Computed values

HSE06 hybrid DFT predicts that oxygen vacancy near the SiO₂/Si(001) interface (0.3 Å from interface 1 on the Si side) (remark: one site in one model; one charge is only metastable; this method missed its lab check) has a defect level (+1/0) above E_V of silicon of -2.79 eV.